{"compound": "KCu3Te3", "space_group": "Pm-3n", "method": "r2SCAN+rVV10", "net magnetization [Bohr magnetons per atom]": 0.00}
{"compound": "BeAlB", "space_group": "F-43m", "method": "PBEsol", "net magnetization [Bohr magnetons per atom]": 0.00}
{"compound": "CaFe2P2", "space_group": "I4/mmm", "method": "PBEsol", "net magnetization [Bohr magnetons per atom]": 0.00}
{"compound": "Cs2Hg3PbBi4", "space_group": "P-4m2", "method": "r2SCAN", "net magnetization [Bohr magnetons per atom]": 0.00}
{"compound": "ordered Hf0.5Zr0.5Br2Cl", "space_group": "C2/m", "method": "r2SCAN+rVV10", "net magnetization [Bohr magnetons per atom]": 0.01}
{"compound": "Sc2TiN3", "space_group": "P-3m1", "method": "r2SCAN", "net magnetization [Bohr magnetons per atom]": 0.00}
{"compound": "TiNb2Cd", "space_group": "F-43m", "method": "r2SCAN+rVV10", "net magnetization [Bohr magnetons per atom]": 0.00}
{"compound": "La2NiOsSi6", "space_group": "P4mm", "method": "r2SCAN+rVV10", "net magnetization [Bohr magnetons per atom]": 0.00}
{"compound": "HfOBr", "space_group": "P4/nmm", "method": "r2SCAN+rVV10", "net magnetization [Bohr magnetons per atom]": 0.00}
{"compound": "FeRuP8", "space_group": "C2", "method": "r2SCAN", "net magnetization [Bohr magnetons per atom]": 0.00}
{"compound": "Li2Rh6B3", "space_group": "P-6m2", "method": "r2SCAN", "net magnetization [Bohr magnetons per atom]": 0.00}
{"compound": "AgGaTeSe", "space_group": "I212121", "method": "r2SCAN+rVV10", "net magnetization [Bohr magnetons per atom]": 0.00}
{"compound": "Zn3BeS4", "space_group": "Pmm2", "method": "r2SCAN", "net magnetization [Bohr magnetons per atom]": 0.00}
{"compound": "UTiV2O10", "space_group": "Fddd", "method": "r2SCAN", "net magnetization [Bohr magnetons per atom]": 0.00}
{"compound": "BaNiF6", "space_group": "R-3", "method": "r2SCAN", "net magnetization [Bohr magnetons per atom]": 0.00}
{"compound": "NaZrReH6", "space_group": "F-43m", "method": "r2SCAN", "net magnetization [Bohr magnetons per atom]": 0.00}
{"compound": "BaTl2", "space_group": "Imma", "method": "r2SCAN", "net magnetization [Bohr magnetons per atom]": 0.00}
{"compound": "N3Br", "space_group": "Pm", "method": "r2SCAN", "net magnetization [Bohr magnetons per atom]": 0.00}
{"compound": "ErSc3O6", "space_group": "I212121", "method": "r2SCAN", "remark": "4f moments left out", "net magnetization [Bohr magnetons per atom]": 0.00}
{"compound": "Rh3BeZnSi", "space_group": "P3m1", "method": "r2SCAN", "net magnetization [Bohr magnetons per atom]": 0.00}
{"compound": "ZnAl3Sb4", "space_group": "P-43m", "method": "r2SCAN+rVV10", "net magnetization [Bohr magnetons per atom]": 0.00}
{"compound": "NaIn3Bi", "space_group": "Cm", "method": "r2SCAN+rVV10", "net magnetization [Bohr magnetons per atom]": 0.00}
{"compound": "ScNi2Cu2", "space_group": "I4/mmm", "method": "r2SCAN", "net magnetization [Bohr magnetons per atom]": 0.00}
{"compound": "Nb2OCl7", "space_group": "Fmm2", "method": "r2SCAN+rVV10", "net magnetization [Bohr magnetons per atom]": 0.00}